With HSE06, we obtain for Ga on Hf's site in HfSiO4 (space group I41/amd) (remark: not checked against measurements) a highest stable charge state of 1 e and a lowest charge state that is stable of -3 e. Calculations on the gas-phase reaction [InH]2 → 2 InH with PBE0-D3(BJ) (remark: not checked against measurements) yield an enthalpy change of dissociation at 298 K of 124.0 kJ mol⁻¹ and a molar reaction entropy Δ_rS_m at 298 K and 1 bar of 123 J/(mol K).